Computed values

According to a collision-limit estimate on ωB97M(2)//PBE0-D3(BJ), the gas-phase reaction GaCl2(Me-amd) → GaCl2 + Me-amd (Me-amd: N,N'-dimethylacetamidinato) (remark: not checked against measurements) has a maximum possible log10 k∞ at 200 °C, k∞ in s⁻¹ of -26.4, a maximum possible log10 k∞ at 300 °C, k∞ in s⁻¹ of -18.4 and a maximum possible log10 k∞ at 400 °C, k∞ in s⁻¹ of -12.7.
According to HSE06, Y,Ga-codoped polar orthorhombic (Pca2_1) Hf$_{0.5}$Zr$_{0.5}$O$_2$ with Y on 3.12% and Ga on 3.12% of the cation sites and compensating vacancies on 1.56% of the O sites (zero stress, one Hf$_{15}$Zr$_{15}$YGaO$_{63}$ special quasirandom structure (SQS)) (remark: not checked against measurements) has a B$_{VRH}$ of 206 GPa and a VRH shear modulus of 101 GPa.
According to r2SCAN, a freestanding 1.17 nm (010) film of nickel monosilicide (NiSi) (Pnma) (7 atomic planes, ordered array of 3.5 H adatoms per nm² on the upper surface) has a relaxed interlayer distance between layers 1 and 2 from the top of 1.528 Å, a relaxed interlayer distance between layers 2 and 3 from the top of 1.655 Å and a relaxed interlayer distance between layers 3 and 4 from the top of 1.660 Å.
According to optB88-vdW//rev-vdW-DF2, IrCp adsorbed on Ir(211) (remark: the same calculation in rev-vdW-DF2 missed its lab check) has an energy of formation from Ir(s), CH$_4$(g) and H$_2$(g) of 3.78 eV.
At the harmonic transition-state theory on optB88-vdW//rev-vdW-DF2 level, splitting of SiH$_3$OC(CH$_3$)(CHC(CH$_3$)(O))* on Mo(110) into co-product adsorbates acetylacetonate (acac*) and SiH$_3$* (acac: acetylacetonate) (remark: the same calculation in rev-vdW-DF2 missed its lab check on barriers; a lower, chelated state may have been missed; it probably has a faster way to split) shows a log10 k$_{fwd}$ (s⁻¹) at 200 °C of 10.4, a log10 k$_{fwd}$ (s⁻¹) at 300 °C of 10.8 and a log10 k$_{fwd}$ (s⁻¹) at 400 °C of 11.1.
According to r2SCAN, an O atom (bonded to 2 Ga and 2 Zn; 3.77 Å from the defect) at an O vacancy (charge 0; the missing O was bonded to 1 In, 1 Ga and 1 Zn; nearest metals Ga at 1.8 Å, In at 2.1 Å, Zn at 2.4 Å, Ga at 2.8 Å and Ga at 3.2 Å) in amorphous InGaZnO4 (remark: such values missed their lab check; a learned potential made the glass; it may ionize in a larger cell) has a ¹⁷O quadrupole coupling C_Q (eQV_zz/h) of -2.99 MHz and an asymmetry parameter η of the electric field gradient tensor of 0.82.
At the r2SCAN level, a Ga atom (neighbours O at 1.88, 1.89, 1.95, 1.98 and 2.04 Å; nearest metal Ga at 2.84 Å; 3.56 Å from the defect) at an O vacancy (charge +1; the missing O was bonded to 3 Ga; nearest metals Ga at 1.8 Å, Ga at 1.8 Å, Ga at 1.9 Å, Ga at 3.4 Å and Ga at 3.5 Å) in Ga$_2$O$_3$ in the amorphous state (remark: not checked against measurements; a learned potential made the glass; this method's Ga and In couplings were 30 to 70% too small in two measured radicals; the isotropic part lacks core polarization; this form is never the stable one in HSE06) shows a ⁶⁹Ga Fermi-contact hyperfine constant of 35.2 MHz, a smallest-magnitude principal value of the ⁶⁹Ga hyperfine tensor of 33.0 MHz, a ⁶⁹Ga hyperfine principal value (intermediate in magnitude) of 33.3 MHz and a principal ⁶⁹Ga hyperfine coupling constant of largest magnitude of 39.2 MHz.
According to r2SCAN + T-matrix and Boltzmann transport, a silver substitutional on aluminum in corundum (alumina) (charge state -2, off-center Ag, free-carrier scattering neglected, defect concentration 1×10²⁰ cm⁻³) (remark: this method missed its lab check on dopants that give free carriers) has an average mass-only phonon-defect scattering rate at 2 THz of 0.83 ns⁻¹, an average mass-only phonon-defect scattering rate at 3 THz of 6.9 ns⁻¹, an average mass-only phonon-defect scattering rate at 4 THz of 53 ns⁻¹, an average mass-only phonon-defect scattering rate at 6 THz of 180 ns⁻¹, an average mass-only phonon-defect scattering rate at 8 THz of 81 ns⁻¹ and an average mass-only phonon-defect scattering rate at 12 THz of 42 ns⁻¹.
According to ωB97M(2)//PBE0-D3(BJ), the gas-phase reaction [La(SMe)3]2 → 2 La(SMe)3 (remark: not checked against measurements) has a heat of dissociation at 298 K of 292.1 kJ mol⁻¹.
According to r2SCAN+rVV10, zinc-blende-type AlN alloyed with Mg and Ta at cation fractions of 4.17% and 2.08%, respectively (zero stress, one Al$_{45}$Mg$_2$TaN$_{48}$ special quasirandom structure (SQS)) has a Bader charge of Al (average) of 2.49 e, a Bader charge of Ta (average) of 2.50 e, a Bader charge of Mg (average) of 1.69 e and a Bader charge of N (average) of -2.46 e.
According to r2SCAN+rVV10, layered hexagonal (held flat) GaN with Ti on 12.5% of the cation sites and compensating vacancies on 4.17% of the cation sites (stress-free, one quasi-random Ga40Ti6N48 cell) has a CN_eff(Ga) of 3.7, an average bond length l$_{av}$ of Ga of 1.952 Å, a CN_eff(Ti) of 4.1, an average bond length l$_{av}$ of Ti of 1.956 Å, a CN_eff(N) of 3.7 and an average bond length l$_{av}$ of N of 1.954 Å.
At the B2GP-PLYP-D3(BJ)//ωB97X-D3(BJ) level, the dissociation of GeH(OH) into Ge(OH) and H in the gas phase (remark: not checked against measurements) shows a bond dissociation energy (BDE) at 0 K of 2.78 eV.